| crystal | symmetry | theory | result |
|---|---|---|---|
| Mn3WO6 | #146 | r2SCAN+U | calculated band gap 2.2 eV |
| aluminum vanadate | #12 | DFT (r2SCAN) | elastic constant (C44) 79.4 GPa; elastic constant (C55) 81.7 GPa; elastic constant (C66) 86.6 GPa; elastic constant (C15) 2.3 GPa; elastic constant (C25) -11.9 GPa; elastic constant (C35) 11.7 GPa |